First-principles data

We ran rev-vdW-DF2 on the cyclo[CCCHCH2CHCCHCH] surface species on platinum (111) and found that its shortest C–Pt bond length between adsorbate and surface is 1.99 Å and its longest intra-adsorbate C-C bond length is 1.53 Å.